First-principles data

1. Cs2LiGaF6 in P-3m1, trigonal: r2SCAN+rVV10 shear modulus 15 GPa, E-modulus 40 GPa
2. YPt2Si2 in P4/nmm, tetragonal: r²SCAN shear modulus 40.1 GPa, E-modulus 111 GPa